Simulation summary

r2SCAN run on FePtP (No. 129) finished: formation energy from the elements = -0.29 eV atom⁻¹
r2SCAN run on Zr2Ru6B (No. 225) finished: unscreened free-carrier plasma energy ħω_p = 5.02 eV, lowest bulk plasmon energy = 12.03 eV, opaque-surface solar absorptance α_sol = 38 %, T_lum (film thickness 10 nm) = 19 %, interband ε2 averaged over 800–2500 nm = 54
r²SCAN+rVV10 run on C4H4N4Cl2 (No. 14) finished: conduction-band density-of-states effective mass = 5.4 m_e, CB effective density of states at 300 K = 3.1e+20 cm^-3, energy separation between the two lowest conduction bands = 0.00 eV, effective mass of a hole (m*h) = 6.6 m_e, density-of-states mass md* for holes = 9.7 m_e, effective DOS Nv (T = 300 K) = 7.6e+20 cm^-3
r2SCAN run on Fe2NiIr (Pmmm) finished: plasma frequency ωp = 3.66 eV, rms electron group velocity at EF = 3.03 ×10⁵ m/s, λ × ρ0 = 12.6 ×10⁻¹⁶ Ω m², lowest plasma frequency ωp = 2.38 eV, maximum plasma frequency = 4.24 eV, resistivity–mean free path product along the best axis = 8.78 ×10⁻¹⁶ Ω m²
r2SCAN run on CaPt4Sn2 (No. 136) finished: unscreened free-carrier plasma energy ħω_p = 3.90 eV, smallest eigenvalue of the unscreened plasma frequency tensor = 3.09 eV, lowest bulk plasmon energy = 12.65 eV, plasmonic quality factor −ε1/ε2 at 633 nm = 0.21, opaque-surface solar absorptance α_sol = 42 %, T_lum (film thickness 10 nm) = 26 %
r2SCAN run on GaAl2P3 (No. 9) finished: CB effective mass me* at 4° from the a* direction = 0.35 m_e, me* along b = 0.36 m_e, electron effective mass me* at 4° from c = 0.38 m_e
r²SCAN+rVV10 run on C13H8BrN3O (No. 2) finished: electron effective mass me* at 23° from a = 2.3 m_e, electron effective mass along an axis tilted 8 degrees from [110] = 7.5 m_e, me* at 5° from the ab-plane normal = 20 m_e
r²SCAN+rVV10 run on GaI (No. 139) finished: energy offset between the first and second valence bands = 1.01 eV